Simulation summary

crystal & space group & case & theory & peak displacement of the struck atom (6.91 eV recoil) [Å] & peak displacement of the struck atom (8.29 eV recoil) [Å] & peak displacement of the struck atom (9.95 eV recoil) [Å] & peak displacement of the struck atom (11.9 eV recoil) [Å] \\
\hline
gallium(III) antimonide & F$\bar{4}$3m, #216 & primary Ga recoil, bonded to 4 Sb, 144-atom cell at 0 K, kicked about 3° off [111], 3° from pointing at a bonded neighbour, on a line that passes 0.1 Å from the Sb atom 2.6 Å ahead & r²SCAN molecular dynamics & 1.15 & 1.32 & 1.50 & 1.86 \\